First-principles data

the (111) surface of iridium covered by one quarter of a monolayer of oxygen was studied in r2SCAN+rVV10 (remark: the added element's arrangement is assumed), where its d-band centre of top-layer Ir relative to the Fermi level equals -2.46 eV.
Within r2SCAN+rVV10, Ir-doped Mo(110) with 0.25 ML Ir substituted in the surface layer (remark: the added element's arrangement is assumed) is found to have a d-band centre of top-layer Ir relative to the Fermi level of -2.23 eV and a d-band centre of top-layer Mo relative to the Fermi level of -0.30 eV.